First-principles data

DFT (r2SCAN) gives Ba2Zr7O16 in R-3 (at 300 K) a lattice thermal conductivity (kL) of 4.9 W/(m K), a kL (no isotope scattering) of 5.0 W/(m K), a lattice thermal conductivity including grain-boundary scattering (100 nm grains) of 3.4 W/(m K), a phonon thermal diffusivity of 2.0 mm²/s, a constant-volume heat capacity of 2.47 MJ/(m³ K) and a heat-capacity-weighted anharmonic phonon linewidth as a percentage of frequency of 2.6.
PBEsol+U predicts that monoclinic silver rhodium fluoride AgRhF5 in C2/c has a wavenumber ν̃ of the most intense IR line of 557 cm^-1, an integrated IR intensity (strongest peak) of 617 km/mol, a total IR intensity of 1752 km/mol and a highest polar longitudinal optical phonon frequency of 672 cm^-1.